Simulation summary

Crystal & Case & Theory & d$_{min}$(H_molecule–Mo_surface) [Å] & h(Ru) of the precursor above the uppermost heavy atom of the unperturbed layer [Å] & Total Bader charge of the adsorbed molecule [e] \\
\hline
(2×1) oxygen-covered Mo(110) surface (½ ML in threefold sites) & tricarbonyl(trimethylenemethane)ruthenium adsorbed on a full inhibitor layer of (dimethylamino)trimethylsilane (bound by SiMe3(NMe2) → SiC3H9* + C2H6N*; 1.1 per nm²), A = 1.82 nm² per cell & r2SCAN+rVV10 & 2.99 & 1.6 & -0.02 \\